Computed values

DFT (PBEsol) gives Nb₄K₂RbCsO₁₂ (space group I4/mmm) (remark: doubtful: the cell and its end members may not have kept one structure) an excess enthalpy over a mechanical mixture of P4/mmm RbKNb₂O₆ and P4/mmm CsKNb₂O₆ of 0.715 meV/atom.